optB86b-vdW predicts that CLu4S3 (I4/mmm) has a formation enthalpy of -1.7 eV per atom.
DFT-LDA predicts that Cs3Au2Br (Immm) has a formation enthalpy of -0.7 eV per atom.
DFT-LDA predicts that V6GeSn5 (P3m1) (remark: doubtful: it includes the strain energy of another functional's geometry) has a formation enthalpy of 0.7 eV per atom.
r2SCAN meta-GGA gives Au2Cu2InSn (I4mm) a formation enthalpy of -0.1 eV per atom.
PET-OMat-S+D3(BJ) (machine-learned potential) gives Mg2Pb2SnS5 (R3m) a formation enthalpy of -1.0 eV per atom.
HSE06 hybrid DFT predicts that Co6ZnGaGe4 (P6/mmm) (remark: doubtful: the cells may be in different spin or electronic states, so their differences needn't come from the stated change) has a formation enthalpy of 0.0 eV per atom.
r2SCAN meta-GGA predicts that Mo2NiTi3 (P4/mmm) has a formation enthalpy of -0.2 eV per atom.
DFT-LDA predicts that RuSnTiZn (I-4m2) has a formation enthalpy of -0.3 eV per atom.
OFR2 predicts that Al3Mo2PtW2 (Cmm2) (remark: doubtful: it includes the strain energy of another functional's geometry) has a formation enthalpy of -0.2 eV per atom.
SOGGA gives Cd2SiO4 (P-3m1) a formation enthalpy of -1.8 eV per atom.
PET-OMat-S (machine-learned potential) gives AgAlCuZn (P4mm) (remark: doubtful: it relaxed to a cell whose proportions differ from the given one's by over 8%) a formation enthalpy of -0.1 eV per atom.
r2SCAN meta-GGA gives AgIn2La (R3m) a formation enthalpy of -0.4 eV per atom.
r2SCAN meta-GGA predicts that AsGaIn5PSb4 (Cm) has a formation enthalpy of -0.3 eV per atom.
SCAN+rVV10 predicts that MgPb3Sn2Te6 (C2/m) (remark: doubtful: it includes the strain energy of another functional's geometry) has a formation enthalpy of -0.4 eV per atom.
MACE-MPA-0 (machine-learned potential) predicts that Al4O8Sn (C2/m) has a formation enthalpy of -2.8 eV per atom.
AM05 gives AuBeAs (P63mc) a formation enthalpy of 0.0 eV per atom.
r2SCAN meta-GGA predicts that Co3Cr (Pm-3m) has a formation enthalpy of 0.2 eV per atom.
r2SCAN meta-GGA predicts that Ta2MoVC4 (Pmm2) has a formation enthalpy of -0.2 eV per atom.
r2SCAN meta-GGA gives Ge2SbScTe5 (Cm) a formation enthalpy of -0.4 eV per atom.
r2SCAN+D3(BJ)-ATM predicts that NaO6SbTi2 (C2/m) has a formation enthalpy of -2.5 eV per atom.
DFT (PBEsol) predicts that NbS12Y6 (R-3) has a formation enthalpy of -1.8 eV per atom.
r2SCAN meta-GGA gives CaLa2NPt (P4/mmm) a formation enthalpy of -1.0 eV per atom.
DFT-LDA predicts that AuRhScZn (Pmmm) (remark: doubtful: it includes the strain energy of another functional's geometry) has a formation enthalpy of -0.7 eV per atom.
DFT (PBEsol) gives Sr2HgGe (Fm-3m) a formation enthalpy of -0.6 eV per atom.
r2SCAN+SOC gives N3Ta2Zr (P63/mmc) a formation enthalpy of -1.2 eV per atom.
r2SCAN meta-GGA gives BaMgP2Sr (Cmc21) a formation enthalpy of -1.2 eV per atom.
r2SCAN meta-GGA predicts that Al3Mo3NbTa2Ti3 (Cmm2) has a formation enthalpy of -0.3 eV per atom.
LAK predicts that K2TeO4 (I4/mmm) (remark: doubtful: it includes the strain energy of another functional's geometry) has a formation enthalpy of -1.6 eV per atom.
r2SCAN+D3(BJ) predicts that CMo2V (P63/mmc) has a formation enthalpy of 0.0 eV per atom.
r2SCAN+rVV10 gives InAlGa2TeSe3 (Cm) (remark: doubtful: it includes the strain energy of another functional's geometry) a formation enthalpy of -0.6 eV per atom.
SevenNet-0 (machine-learned potential) gives BaSr2CaTe4 (Cmmm) a formation enthalpy of -1.8 eV per atom.
HSE06 hybrid DFT predicts that CaSe4Sn3 (Pm-3m) has a formation enthalpy of -0.9 eV per atom.